Q: What does PBEsol give for a (0001)-oriented film of silver (thickness ≈ 7 Å, Au substituted for the outermost Ag)?
A: The electronic density of states near the Fermi level (within about 0.2 eV) is 0.304 states/eV per atom.